At the optB88-vdW//rev-vdW-DF2 level, an adlayer of EtCp on Ni/Si-terminated NiSi(010) (axes b < a < c) (periodic surface cell of 1.73 square nanometres) (remark: not checked against measurements; lies above a mixture of thinner and denser layers in rev-vdW-DF2) shows a mean formation energy per adsorbate (4.0 per nm², against CH4(g) and H2(g)) of 6.31 eV.